one additional C atom incorporated in an amorphous W64B20N16 matrix, one simulation cell, preferred (lowest-energy) site, with W at 2.06, 2.08, 2.12, 2.25, 2.26 Å, ZPE neglected by RPBE on rescaled r²SCAN geometries (remark: not checked against measurements; a site's energy may be too low, if the glass itself settled; a most stable site has a host atom moved to another place, and a lower one may have been missed; a learned potential made the glass) => dissolution energy at the most stable site, per atom, with diamond as reference -0.50 eV